Ti₆VTe₂ [P6̄2m, no. 189] | DFT-r2SCAN | Bader volume averaged over Ti sites: 13.5 Å3 | Bader volume averaged over V sites: 22.2 Å3 | Bader volume averaged over Te sites: 29.2 Å3
HfTiCu₄ [Cmmm, no. 65] | DFT-r2SCAN | Bader volume averaged over Hf sites: 13.8 Å3 | Bader volume averaged over Ti sites: 11.0 Å3 | Bader volume averaged over Cu sites: 14.9 Å3
K3NdTb2S6 [C2/m] | r²SCAN+rVV10 | Bader volume averaged over K sites: 20.8 Å3 | Bader volume averaged over Nd sites: 19.0 Å3 | Bader volume averaged over Tb sites: 16.3 Å3 | Bader volume averaged over S sites: 33.5 Å3
CaRhAs [I4₁md, no. 109] | DFT-r2SCAN | Bader volume averaged over Ca sites: 13.7 Å3 | Bader volume averaged over Rh sites: 24.4 Å3 | Bader volume averaged over As sites: 24.4 Å3
YbAl₂Si₂ [P3̄m1, no. 164] | DFT-r2SCAN | Bader volume averaged over Yb sites: 16.5 Å3 | Bader volume averaged over Al sites: 8.2 Å3 | Bader volume averaged over Si sites: 33.8 Å3
SrPd₅P₂ [Immm, no. 71] | DFT-r2SCAN | Bader volume averaged over Sr sites: 17.6 Å3 | Bader volume averaged over Pd sites: 17.7 Å3 | Bader volume averaged over P sites: 15.2 Å3
Li₂GdIO₆ [R3̄, no. 148] | DFT-r2SCAN | Bader volume averaged over Li sites: 3.0 Å3 | Bader volume averaged over Gd sites: 15.1 Å3 | Bader volume averaged over I sites: 8.2 Å3 | Bader volume averaged over O sites: 14.8 Å3
Hf₃As₂ [Pnma, no. 62] | DFT-r2SCAN | Bader volume averaged over Hf sites: 16.3 Å3 | Bader volume averaged over As sites: 24.0 Å3
LaScGa [Pnma, no. 62] | DFT-r2SCAN | Bader volume averaged over La sites: 27.5 Å3 | Bader volume averaged over Sc sites: 15.0 Å3 | Bader volume averaged over Ga sites: 35.9 Å3
EuNpO₄(OH)·H₂O [P1̄, no. 2] | DFT-r2SCAN | Bader volume averaged over Eu sites: 15.2 Å3 | Bader volume averaged over Np sites: 14.6 Å3 | Bader volume averaged over O sites: 15.2 Å3 | Bader volume averaged over H sites: 1.8 Å3
PaIrPd₂ [P4/mmm, no. 123] | DFT-r2SCAN | Bader volume averaged over Pa sites: 17.3 Å3 | Bader volume averaged over Ir sites: 19.1 Å3 | Bader volume averaged over Pd sites: 16.2 Å3
La₃Sn [Pm3̄m, no. 221] | DFT-r2SCAN | Bader volume averaged over La sites: 28.9 Å3 | Bader volume averaged over Sn sites: 41.8 Å3
ScMg₄Pt₅ [P4/mmm, no. 123] | DFT-r2SCAN | Bader volume averaged over Sc sites: 9.5 Å3 | Bader volume averaged over Mg sites: 5.2 Å3 | Bader volume averaged over Pt sites: 25.9 Å3
Fe₄RhPd [F4̄3m, no. 216] | DFT-r2SCAN | Bader volume averaged over Fe sites: 10.9 Å3 | Bader volume averaged over Rh sites: 17.0 Å3 | Bader volume averaged over Pd sites: 16.6 Å3
MgPd6Au8 [R-3] | DFT-r2SCAN | Bader volume averaged over Mg sites: 5.1 Å3 | Bader volume averaged over Pd sites: 16.8 Å3 | Bader volume averaged over Au sites: 18.1 Å3
Sc₂HfAl₆ [P6/mmm, no. 191] | DFT-r2SCAN | Bader volume averaged over Sc sites: 12.1 Å3 | Bader volume averaged over Hf sites: 16.9 Å3 | Bader volume averaged over Al sites: 20.0 Å3